First-principles data

Compound & System & Method & Remark & Result \\
\hline
slab model of the monoclinic ZrO$_2$ (011) surface (P21/c, free-standing, 8 cation layers) & surface substitution 3 O → 2 N, coverage 1 per 38 Å² on each side & HSE06 on r2SCAN+rVV10 geometries & not checked against measurements; the k-mesh can miss a band edge & electron affinity E$_{vac}$ − E$_C$ (bulk E$_C$, avg. of both faces) 0.66 eV \\
isolated slab with 8 metal-atom layers built from bulk non-polar Pbcn Hf$_{0.5}$Zr$_{0.5}$O$_2$ in the (101) orientation & orientation given in the axes of a 4.9 × 5.7 × 5.2 Å cell, Hf planes alternating with Zr planes, 3 H$_2$O per surface, in-plane cell area 41 Å² & one-shot HSE06 on r2SCAN+rVV10 orbitals and geometries & not checked against measurements; sensitive to the arrangement of H; the k-mesh can miss a band edge & electron affinity E$_{vac}$ − E$_C$ (bulk E$_C$, avg. of both faces) 0.77 eV \\
a free-standing (100) film of 8 cation layers cut from rock salt (Fm-3m) AlN & 2×2 cell, with 3 H2O taken up on each face per 32 Å² cell & one-shot HSE06 on r2SCAN+rVV10 orbitals and geometries & not checked against measurements; it may have no barrier to the lower form; sensitive to the arrangement of H; only metastable; the k-mesh can miss a band edge & electron affinity E$_{vac}$ − E$_C$ (bulk E$_C$, avg. of both faces) -0.32 eV \\
isolated slab with 3 metal-atom layers built from bulk non-polar Pbcn HfO$_2$ in the (011) orientation & Miller indices referred to a 4.9 × 5.7 × 5.2 Å cell, clean surface & r2SCAN+rVV10 & not checked against measurements; it may have no barrier to the lower form; only metastable; the k-mesh can miss a band edge & electron affinity (EA) from the bulk conduction band minimum, higher-vacuum-level face 1.76 eV; electron affinity E$_{vac}$ − E$_C$ (bulk E$_C$, lower of the two faces' vacuum levels) 1.62 eV \\